formula; symmetry; case; method; surface energy per unit area [J/m2]
tetragonal La4 Sn1; #87; (110)-oriented surface; r²SCAN+rVV10; 1.12
cubic Tc2 W1 Y1; #225; (111)-oriented surface; r²SCAN+rVV10; 2.59